DFT results

## Zr8C4O (P-4m2), neutral O interstitial, 26-atom cell
MVS results
density of states within about 0.4 eV of the Fermi level: 0.459 states/eV per atom

## Fr5Br2I3 (C2/m), (110) surface, 20.3 Å film
HSE12 results
calculated smallest direct gap: 4.545 eV

## Sn3Si5Ge8 (No. 160)
DFT-r2SCAN results
lattice constant a: 4.072 Å
lattice constant c: 80.13 Å

## Ba2SrFe2SnO9 (P-3m1)
rMS-RPBEl results
remark: doubtful: it includes the strain energy of another functional's geometry
formation energy: -1.86 eV/atom

## TiNbGe (P-62m), neutral Nb vacancy, 27-atom cell, from the pure elements
SOGGA results
remark: doubtful: it includes the strain energy of another functional's geometry
formation energy: 3.01 eV

## Cs3Au2I (C2/c)
WC results
remark: doubtful
hole mass (harmonic mean over directions): 1.327 m_e

## Y2Mo2Ge2C (100) surface (No. 12), 13.7 Å film
DFT-PBEsol results
calculated band gap: 0.00 eV

## Ru2CoNiGe4 (No. 8)
DFT-r2SCAN results
volume: 14.1 Å³/atom

## CoSnF6 (No. 148), Mn at the Co position, 1 in 4
DFT-PBEsol results
calculated gap between filled and empty levels: 0.489 eV

## t-hafnium(IV) oxide, Fe at the Hf position, 1 in 16
r²SCANh results
calculated widest gap near the Fermi level: 1.853 eV
calculated gap between filled and empty levels: 1.853 eV
net spin moment of the cell: 4 μB
largest spin moment on one atom: 3.354 μB
experimental value: undoped HfO2 (phase not stated): band gap 5.5 eV (approximate)

## Fe4Pt (No. 87)
DFT-r2SCAN results
density of states within about 0.2 eV of the Fermi level: 0.509 states/eV per atom
spin polarisation near the Fermi level: -53.24 %
largest spin moment on one atom: 2.969 μB

## In4GaAlN3As3 (Cm)
DFT-HSE06 results
remark: doubtful: it includes the strain energy of another functional's geometry
formation energy: -0.08 eV/atom